Computed values

compound & space group & functional & result \\
\hline
Sn2Pb2Au & Aea2 & PBEsol & D(E) averaged from about 0.2 eV below to about 0.2 eV above EF 0.460 states/eV per atom \\
ordered PbS0.5Se0.5 & R-3m & PBEsol & lattice parameter along the a axis 4.245 Å; lattice parameter c 20.79 Å \\